We ran hybrid DFT (HSE06) on ordered MgTe0.25Se0.75 (I-42m) and found that its calculated minimum direct band gap is 3.30 eV. We ran DFT-PBEsol on Ba2Cu2Te (R-3m) and found that its cell volume per atom is 30.2 Å^3/atom. We ran DFT (r2SCAN) on BaSc6Te8 (P2/m) and found that its cell volume per atom is 30.2 Å^3/atom. When a (011)-oriented surface of Mn5Sc3Ti4O16 (P2/m) is calculated with DFT (r2SCAN), the surface energy γ is 1.24 J m-2. When Bi8Al2CrSi9O36 (Pm) is calculated with DFT (r2SCAN), the cell volume per atom is 14.1 Å^3/atom. When Zn4Ta3NF20 (C2/m) is calculated with DFT (r2SCAN), the D_calc is 4.56 g/cm3, the formation energy with respect to competing phases is 32 meV per atom and the atomisation energy per atom is 4.82 eV/atom. When a (10-2)-oriented surface of (NH4)3Zn5In2F15 (C2) is calculated with DFT (r2SCAN), the surface energy γ is 0.43 J m-2. When ScCo2As (Fm-3m) (compare: mixture) is calculated with PBEsol against the same mixture relaxed again, the E(compound) − E(competing-phase mixture) in PBEsol is 258 meV per atom.